{"compound": "AuSnBi", "space_group": "F-43m", "method": "DFT-LDA", "atomic volume [A^3/atom]": 25.9}
{"compound": "Li2SiSSe2", "space_group": "Cmc21", "system": "constrained to the Li2GeSSe2 lattice", "method": "PET-OMAD-S (machine-learned potential)", "remark": "without LO-TO splitting", "highest phonon wavenumber at q = 0 (without LO–TO splitting) [1/cm]": 468}
{"compound": "SrBi2O4", "space_group": "R-3m", "system": "+4.5% axial strain along [11-20] at fixed cross-section", "method": "evGW0@r2SCAN", "calculated band gap E_g [eV]": 3.27}
{"compound": "BaSrInGaAl2", "space_group": "Imm2", "method": "DFT (PBEsol)", "DOS near E_F (about ±0.4 eV) [states/eV per atom]": 0.366, "G_H [GPa]": 23.65, "Hill Young's modulus E_H [GPa]": 57.93, "maximum phonon frequency at Γ (simulation cell) [1/cm]": 254.3, "energy of mixing ΔE_mix (reference states: BaSrGa2Al2 and BaSrIn2Al2, both in space group P4mm) [meV atom⁻¹]": 6.866, "Poisson's ratio ν_H in the Hill approximation": 0.225}
{"compound": "LuWO4", "space_group": "P2/c", "system": "at 20 GPa", "method": "PET-OMAD-S (machine-learned potential)", "frequency of the lowest Γ-point optical mode (negative values denote imaginary frequencies) [1/cm]": -114.8}
{"compound": "MgSc2Pd3", "space_group": "P4/mmm", "system": "at 10 GPa", "method": "HSE06 hybrid DFT", "calculated band gap E_g [eV]": 0.00}
{"compound": "BaZn", "space_group": "P4/mmm", "method": "DFT (PBEsol)", "resistivity ρ at 300 K [μΩ-cm]": 23.8}
{"compound": "NbNi2Si2", "space_group": "I4/mmm", "method": "DFT (PBEsol)", "DOS near E_F (about ±0.2 eV) [states/eV per atom]": 0.580, "G_H [GPa]": 87.52, "Hill Young's modulus E_H [GPa]": 230.4, "elastic stiffness constant C11 [GPa]": 283.9, "elastic stiffness constant C12 [GPa]": 165.5, "elastic stiffness constant C13 [GPa]": 163.1}
{"compound": "Be2Si2Bi3Sb", "space_group": "C2", "method": "r2SCAN meta-GGA", "atomic volume [A^3/atom]": 26.5}
{"compound": "Ti2ZnN", "space_group": "P63/mmc", "system": "+2.4% axial strain along [1-100] at fixed cross-section", "method": "DFT (PBEsol)", "remark": "without LO-TO splitting", "highest phonon wavenumber at q = 0 (without LO–TO splitting) [1/cm]": 626}
{"compound": "BaSrN6Cl2", "space_group": "Pm", "method": "HSE06 hybrid DFT", "enthalpy of formation [eV per atom]": -0.89}
{"compound": "L12 Ni3In", "system": "+2% axial strain along [110] at fixed cross-section", "method": "MACE-MPA-0 (machine-learned potential)", "strain energy [meV atom⁻¹]": 3.995, "uniaxial stress (tension positive) [GPa]": 4.697}
{"compound": "Zr3Ru6SnGe2", "space_group": "Immm", "method": "DFT (PBEsol)", "DOS near E_F (about ±0.4 eV) [states/eV per atom]": 0.219, "G_H [GPa]": 104.9, "Hill Young's modulus E_H [GPa]": 271.9, "maximum phonon frequency at Γ (simulation cell) [1/cm]": 253.7, "energy of mixing ΔE_mix (reference states: ZrRu2Sn and ZrRu2Ge, both in space group Fm-3m) [meV atom⁻¹]": 10.68, "Poisson's ratio ν_H in the Hill approximation": 0.296}
{"compound": "Pb4SnS3Se2", "space_group": "I4mm", "method": "TASK", "conduction-band effective mass [mₑ]": 0.23}
{"compound": "Ca3Al2As4", "space_group": "C2/c", "method": "HSE06 hybrid DFT", "lattice parameter along the a axis [Å]": 13.00, "unit-cell edge length b [Å]": 10.13, "unit cell dimension c [Å]": 6.636, "density ρ [g/cm3]": 3.602, "average nearest-neighbor distance [Å]": 2.610, "lattice angle β of the conventional cell [degrees]": 90.84, "experiment": "density 3.71 g/cm³ (X-ray density, X-ray diffraction)"}
{"compound": "Zr3TiN4O2", "space_group": "Amm2", "method": "r2SCAN meta-GGA", "maximum phonon frequency at Γ (simulation cell) [1/cm]": 853.5, "energy of mixing ΔE_mix (reference states: Zr2N2O and Ti2N2O, both in space group I4/mmm) [meV atom⁻¹]": 24.31}